Computed values

| compound | system | functional | remark | result |
|---|---|---|---|---|
| a free-standing (111) film of 3 cation layers cut from monoclinic (P21/c) ZrO2 | with 4 H2O taken up on each face per 49 Å² cell | r2SCAN+rVV10 | not checked against measurements | ⟨M–OH⟩ bond length for surface OH shared by 2 metal centers 2.17 Å; mean QTAIM charge of surface OH with 2 nearest-neighbour cations -0.70 e; ⟨M–H₂O⟩ bond length for surface H₂O on 1 metal center 2.40 Å; average q_Bader of surface H₂O bound to 1 cation 0.01 e |
| unsupported 5-cation-layer Hf₀.₅Zr₀.₅O₂ (101) slab cleaved from the tetragonal P42/nmc phase | Miller indices referred to a 3.6 × 3.6 × 5.2 Å cell, alternating Hf and Zr planes, 3 H₂O adsorbed per 45 Å² cell on each surface | r2SCAN+rVV10 | not checked against measurements; it may have no barrier to the lower form; sensitive to the arrangement of H; only metastable | average cation–OH bond length for OH coordinated to 2 cations on the lower-vacuum-level face 2.21 Å; mean Bader charge on OH coordinated to 2 cations on the lower-vacuum-level side -0.71 e; average cation–H₂O bond length for H₂O coordinated to 1 cation on the lower-vacuum-level face 2.51 Å; average partial charge (Bader) on H₂O attached to 1 cation on the face where the vacuum level is lower -0.01 e |
| a free-standing (001) film of 8 cation layers cut from monoclinic (P21/c) HfO2 | with 2 H2O taken up on each face per 26 Å² cell | r2SCAN+rVV10 | not checked against measurements | ⟨M–OH⟩ bond length for surface OH shared by 2 metal centers 2.17 Å; mean QTAIM charge of surface OH with 2 nearest-neighbour cations -0.70 e; ⟨M–H₂O⟩ bond length for surface H₂O on 1 metal center 2.33 Å; average q_Bader of surface H₂O bound to 1 cation 0.02 e |
| a free-standing (101) film of 6 cation layers cut from rutile (P42/mnm) TiO2 | 2×1 cell, with 1 H2O taken up on each face per 50 Å² cell | r2SCAN+rVV10 | not checked against measurements | ⟨M–OH⟩ bond length for surface OH shared by 2 metal centers 2.01 Å; mean QTAIM charge of surface OH with 2 nearest-neighbour cations -0.62 e |